First-principles data

H2 adsorbed on amorphous HfO2 with 6.7 OH per nm², coverage 0.84 per nm², intact by RPBE-D3//r²SCAN+rVV10 (remark: not checked against measurements; one small patch, and a learned potential made the glass) => adsorption energy (negative if bound) -0.13 eV
Si, Pt-O pair (Pt_Si–Oᵢ), charge +1, spin 1/2, about Cs symmetry, nucleus: Pt with 4 Si at 2.33 to 2.37 Å, part of the defect and with the most spin by PBEsol on HSE06 geometries (remark: transition-metal guests' couplings missed their lab check; probably depends on the cell's size; much of the isotropic part may be the PAW potential's error; the orbital term is left out, and may be large) => isotropic ¹⁹⁵Pt hyperfine coupling a -102 MHz
gaseous Nb(NH2)2⁻, triplet, anion of: diamidoniobium by r²SCAN-D4//ωB97X-D3(BJ) (remark: the singlet is spin-contaminated, so the true gap is probably about twice this) => electronic energy of the singlet relative to the triplet 0.13 eV
[Ru(H₂O)₆]^2+ + C₂H₃N₃ <=> [Ru(C₂H₃N₃)(H₂O)₅]^2+ + H₂O (aqueous), ligand, in any protonation state: 1,2,4-triazole by r²SCAN-D4/SMD//B3LYP-D4 with 12 explicit outer waters (remark: the same calculation in ωB97M-V/SMD missed its lab check; the method's mean absolute error on like measurements is 1.9 log units; a structure keeps a stray imaginary mode) => log10 of the binding constant at 25 °C 10.7
the gas-phase reaction Y(allyl)3 → Y(allyl)2 + allyl by ωB97M-V//PBE0-D3(BJ) (remark: not checked against measurements) => bond dissociation enthalpy at 298 K 315.0 kJ/mol, Gibbs energy of reaction at 298 K and 1 bar 258 kJ/mol, Gibbs energy of reaction at 500 K and 1 bar 217 kJ/mol, Gibbs energy of reaction at 700 K and 1 bar 178 kJ/mol
β-Ga₂O₃ (C2/m) with 4.17% Sn occupancy of the Ga sublattice (N_Sn = 1.6×10²¹ cm⁻³), periodic array of neutral dopants, site beside 6 O, at the undoped r2SCAN lattice, a competing form, moved to the site beside 4 O, site symmetry m by r²SCAN (remark: not checked against measurements) => energy relative to the preferred form with site symmetry m 0.75 eV, mean nearest-neighbor distance of Sn 1.971 Å, shortest nearest-neighbor distance of Sn 1.956 Å, longest nearest-neighbor distance of Sn 1.985 Å, displacement of Sn from the lattice site 0.07 Å
Ca and Si co-doped wurtzite AlN (25% and 25% of cation sites, respectively), stress-free, one quasi-random Al24Ca12Si12N48 cell by r²SCAN+rVV10 => mean Bader charge of Al 2.49 e, mean Bader charge of Ca 1.44 e, mean Bader charge of Si 3.11 e, mean Bader charge of N -2.38 e
B2 NiAl (space group Pm-3m), Si replacing Al (SiAl) by r²SCAN (remark: not checked against measurements) => relaxation volume -2.1 Å³, slope of the formation energy with tensile biaxial strain in the (001) plane 17 meV/%, slope of the formation energy with tensile strain under uniaxial stress along [100] 5 meV/%
amorphous Si₃N₄ with surface densities of 4.3 NH₂ and 4.3 NH per nm², reaction [C5H7O2]* + Hf(OtBu)4 → OtBu* + [C5H7O2]Hf(OtBu)3 (Hf(OtBu)4 = tetrakis(tert-butoxo)hafnium) at a full inhibitor layer of acetylacetone (enol) (bound by Hacac + NH2* → C5H7O2* + NH3; 3.4 per nm²), 1.16 nm² cell by rev-vdW-DF2//r²SCAN+rVV10 (remark: not checked against measurements; crowded by its periodic images; from a constrained structure, not a true saddle; its edge-sharing tetrahedra may be unusually reactive; one patch of a glass that a learned potential made; the slab has a lower form) => activation barrier (from the adsorbed state) 7.34 eV
gas-phase reaction HCl + Si(OSiH3)3 → H + SiCl(OSiH3)3, second reactant: a molecular model of an E′ centre, which is a threefold Si with an unpaired electron; surface modeled: silica by transition-state theory with Eckart tunneling on PW6B95-D3(BJ)//ωB97X-D3(BJ) (remark: not checked against measurements) => log10 of the rate constant in cm³ molecule⁻¹ s⁻¹ (100 °C, high-pressure limit) -17.9, log10 of the rate constant in cm³ molecule⁻¹ s⁻¹ (200 °C, high-pressure limit) -16.9, log10 of the rate constant in cm³ molecule⁻¹ s⁻¹ (300 °C, high-pressure limit) -16.2, log10 of the rate constant in cm³ molecule⁻¹ s⁻¹ (400 °C, high-pressure limit) -15.7
BN (space group F-43m), Fe interstitial defect (Feᵢ), charge +2, no free-carrier scattering by PBEsol (partly with r²SCAN force constants) + T-matrix and Boltzmann transport (remark: the same calculation in r2SCAN missed its lab check on dopants that give free carriers; the defect's scattering is probably a little low; from a small supercell, whose images affect the defect strongly; rough, as an atom is too loosely held to be harmonic) => lattice thermal conductivity at 300 K (1e17 defects/cm³) 861 W/(m K), lattice thermal conductivity at 300 K (1e18 defects/cm³) 808 W/(m K), lattice thermal conductivity at 300 K (1e19 defects/cm³) 547 W/(m K), lattice thermal conductivity at 300 K (1e20 defects/cm³) 165 W/(m K)
D513 Cu2Al3(11-20) with 7.8 O atoms per nm², deposited at random and annealed, mean of 2 samples, 142 Å² surface cell by r²SCAN (remark: not checked against measurements; a wider cell would probably scatter more) => fraction of reflected electrons that keep their in-plane wavevector 0.49, fraction of electrons reflected into another band 0.30
H-atom loss on electron ionization of gaseous GeHI₃ (products: GeI₃⁺ + H + 2 e⁻) by PBE0-D3(BJ)//ωB97X-D3(BJ) (remark: not checked against measurements) => thermochemical threshold energy at 0 K 10.43 eV
AlN, Al vacancy (VAl), in its lowest form at each charge by r²SCAN (remark: not checked against measurements) => lowest principal value of the elastic dipole (positive if it expands the crystal) (charge -1, Fermi level at the valence band top) -3.3 eV, middle principal value of the elastic dipole (positive if it expands the crystal) (charge -1, Fermi level at the valence band top) 7.7 eV, highest principal value of the elastic dipole (positive if it expands the crystal) (charge -1, Fermi level at the valence band top) 11.4 eV
H₂ adsorbed on fluorinated bixbyite In₂O₃(111) with 10.1 F per nm², coverage 0.56 per nm², intact by r²SCAN+rVV10 (remark: one of several forms of this termination) => deformation energy of the surface 0.01 eV, deformation energy of the adsorbate 0.00 eV, interaction energy of the deformed adsorbate and surface -0.20 eV, nonlocal dispersion term of the adsorption energy -0.06 eV, zero-point energy change on adsorption 0.09 eV, highest harmonic wavenumber of the adsorbate 4287 cm-1
zincblende CdS, As replacing Cd (AsCd) by HSE06 => distance from the As atom to its nearest neighbour, S (charge +3) 2.22 Å, displacement of the As atom from the lattice site (charge +3) 0.02 Å, distance from the As atom to its nearest neighbour, S (charge +1) 2.39 Å, displacement of the As atom from the lattice site (charge +1) 0.10 Å
dissociation of adsorbed Si₂H₆ into 2 adsorbed SiH₃ on Mo(110) with 2.9 preadsorbed (CH₃)₃CN per nm², 1.75 nm² cell by rev-vdW-DF2 (remark: this method missed its lab check on clean surfaces' barriers; it may split as it lands; the path may rise further; only an estimate, as no saddle converged) => activation barrier from the adsorbed reactant 0.28 eV
germanium–bromine neutral-atom pair in isolation, lowest electronic state found, positive if the Br end is positive by scalar-relativistic r²SCAN => dipole moment (2 Å apart) 0.42 D
elementary step Rh(cyclo[C(CHCH₃)CHCHCHCH])(ads) → Rh(ads) + cyclo[C(CHCH₃)CHCHCHCH](ads) on the Rh(111) surface by harmonic transition-state theory on RPBE//rev-vdW-DF2 => log10 of the forward rate constant in s⁻¹ (200 °C) 8.1, log10 of the forward rate constant in s⁻¹ (300 °C) 8.9, log10 of the forward rate constant in s⁻¹ (400 °C) 9.4, log10 of the backward rate constant in s⁻¹ (300 °C, per site at unit coverages) 9.1
proton dissociation step [Mg(NH₃)(H₂O)₅]^2+ <=> [Mg(NH₃)(OH)(H₂O)₄]^+ + H^+ in water by PBE0-D3(BJ)/SMD//B3LYP-D4 with no outer waters and a literature proton hydration energy (remark: the same calculation in ωB97M-V/SMD missed its lab check; the method's mean absolute error on like measurements is 4.1 log units) => pKa at 25 °C 13.4
clean Al(111) surface, Ru atom (in C8H10O2Ru; bonded to 6 C, and to 3 Al of the surface) of the adsorbed product of the step Ru(dmbd)(CO)3 → Ru(dmbd)(CO)2* + CO* (dmbd = 2,3-dimethylbutadiene), coverage 0.91 per nm² by PBEsol ΔSCF on r²SCAN+rVV10 geometries (remark: not checked against measurements; the product may have lower forms; less sure for a transition metal in a compound) => core-level Ru 3d5/2 binding-energy shift (relative to Ru bonded to 7 C in gaseous Ru(dmbd)(CO)3, after adding the adsorbate-free surface's work function) -2.18 eV
WSi2 (space group I4/mmm), Cu on Si's site by LAK + defect scattering theory (remark: not checked against measurements; only the initial slope, as a whole at.% may add far less; may not be converged with the cell's size) => residual resistivity in the dilute limit (averaged over directions) 74.5 μΩ cm per at.%
bare C54-TiSi2(001), reaction [C2H3O2]* + Hf(NMe2)4 → NMe2* + [C2H3O2]Hf(NMe2)3* (Hf(NMe2)4 = tetrakis(dimethylamido)hafnium) at a full inhibitor layer of acetic acid (bound by AcOH → C2H3O2* + H*; 3.2 per nm²), less one molecule per cell,, 1.57 nm² cell, gas at 10 Pa by transition-state theory on optB88-vdW//r²SCAN+rVV10 (remark: not checked against measurements; an unconfirmed saddle; the product can fall back, so it assumes a further step that takes 1 s; the slab has a lower form; with estimated vibrations) => log10 of the net rate per site in s⁻¹, ignoring competing reactions (150 °C) -5.0, log10 of the net rate per site in s⁻¹, ignoring competing reactions (250 °C) -7.1, log10 of the net rate per site in s⁻¹, ignoring competing reactions (350 °C) -8.9
amorphous ternary oxide containing indium and gallium in a mole ratio of 1 to 5, Ga atom (neighbours O at 1.82, 1.90, 1.97 and 1.98 Å; H at 1.74 Å; nearest metal Ga at 2.79 Å; 1.74 Å from the defect) at interstitial H (charge -1; as H on metal; nearest metals Ga at 1.7 Å, In at 2.0 Å, Ga at 3.1 Å, Ga at 3.2 Å and Ga at 3.2 Å) by LAK ΔSCF on r²SCAN geometries (remark: not checked against measurements; a learned potential made the glass; usually not the lowest form at this charge; includes a lasting rearrangement of the glass; without the cell's charged background, about 0.2 eV higher per unit of positive charge) => core-level Ga 2p binding-energy shift (relative to its element's mean in the defect-free film) -0.54 eV
TiN(100) (clean surface), reaction RuO4 → RuO3* + O* at a full inhibitor layer of pyridine (bound by pyridine → C5H4N* + ½ H2; 4.5 per nm²), 1.78 nm² cell, gas at 10 Pa by transition-state theory on rev-vdW-DF2//r²SCAN+rVV10 (remark: not checked against measurements; from a constrained structure, not a true saddle; its electronic state is in doubt; with estimated vibrations) => log10 of the reaction probability per collision (250 °C) 0.0
a-TiO₂ (4.1 OH/nm²), reaction O-H* + Ru(EtCp)2 → O-Ru(EtCp)* + EtCpH (Ru(EtCp)2 = bis(ethylcyclopentadienyl)ruthenium) at a full inhibitor layer of bis(dimethylamino)dimethylsilane (bound by SiMe2(NMe2)2 + H* → SiC4H12N* + C2H7N; 2.0 per nm²), less one molecule per cell,, 1.46 nm² cell, gas at 10 Pa by transition-state theory on rev-vdW-DF2//r²SCAN+rVV10 (remark: not checked against measurements; from a constrained structure, not a true saddle; one patch of a glass that a learned potential made; with estimated vibrations) => Arrhenius activation energy of the reaction from the adsorbed state (250 °C) 1.17 eV, log10 of the rate constant of the reaction from the adsorbed state in s⁻¹ (250 °C) 1.5, log10 of the reverse rate constant in s⁻¹ (250 °C) 11.7, log10 of the reaction probability per collision (250 °C) -15.8
orthorhombic Pca2_1 Hf₀.₅Zr₀.₅O₂ with Al and Ce on 12.5% and 6.25% of the cation sites and compensating V_O on 3.12% of the O sites, stress-free, one quasi-random Hf13Zr13Al4Ce2O62 cell by r²SCAN+rVV10 (remark: not checked against measurements; uncertain, as one strain is very soft) => Hill bulk modulus 185 GPa, Hill shear modulus 83 GPa
amorphous In-Ga-Zn oxide (In:Ga:Zn = 4:1:1), O atom (bonded to 4 In; 2.65 Å from the defect) at an O vacancy holding one H (charge -1; as H on metal; the missing O was bonded to 2 In and 1 Ga; nearest metals In at 1.7 Å, In at 1.8 Å, In at 2.1 Å, In at 3.0 Å and In at 3.6 Å) by r²SCAN (remark: not checked against measurements; a learned potential made the glass; it may ionize in a larger cell; metals trap two of the electrons, and in HSE06 such forms are almost never as stable as charge +1; without the cell's charged background, about 0.2 eV higher per unit of positive charge; with the core hole its sign may differ) => initial-state O 1s binding-energy shift (relative to its element's mean in the defect-free film) 0.26 eV, initial-state O 1s binding-energy shift (relative to the same atom without the defect) 0.07 eV
gas-phase reaction SnH3F → SnH3 + F by PBE0-D3(BJ) => Sn-F distance to the leaving ligand in the reactant 1.928 Å, total Wiberg-Mayer bond order to the leaving ligand 0.59, relaxed force constant of the bond that breaks 359 N/m, Bader charge on the leaving ligand in the reactant -0.74 e, electronic dissociation energy to unrelaxed fragments 488 kJ/mol
abstraction reaction Ni(dmap)2(g) + H(g) → Ni(CH₃N(CH₃)CH₂CH(CH₂)O)(dmap)(g) + H₂(g), dmap: 1-dimethylamino-2-propoxide by PW6B95-D3(BJ)//ωB97X-D3(BJ) (remark: the same calculation in ωB97M-V missed its lab check on transition metals' reaction enthalpies) => reaction enthalpy at 298 K -6.5 kJ/mol
bimolecular oxidative-addition reaction between Ru(C₆H₆)(g) and NH₃(g) producing RuH(C₆H₆)(NH₂)(g) by transition-state theory with Eckart tunneling on ωB97M-V//ωB97X-D3(BJ) (ωB97X-V for some structures) (remark: this method missed its lab check on rates; needs a change of spin, so may be far slower; may be far slower at low pressure) => log10 of the reaction probability per collision (100 °C, triplet path, high-pressure limit) -6.0, log10 of the reaction probability per collision (200 °C, triplet path, high-pressure limit) -5.5, log10 of the reaction probability per collision (300 °C, triplet path, high-pressure limit) -5.1, log10 of the reaction probability per collision (400 °C, triplet path, high-pressure limit) -4.8
Ta (space group Im-3m), vacancy-mediated Al diffusion, on Ta's site, paired with a vacancy of Ta by RPBE on r²SCAN geometries (remark: not checked against measurements) => migration barrier (in all three dimensions) 0.83 eV, top of the highest hop in which the guest moves (above the lowest guest-vacancy pair) 0.74 eV, solute-vacancy binding energy (positive if they attract) 0.37 eV